Computed values

We ran DFT-HSE06 on titanium replacing molybdenum adjacent to oxygen replacing sulfur (Ti$_{Mo}$–O$_{S}$) in 2H-MoS$_2$ (P6$_3$/mmc) (2H polytype, lattice fixed to experiment, defect charge -1, point group Cs) and found that its bond length r(O–Ti) in the defect centre is 1.979 Å.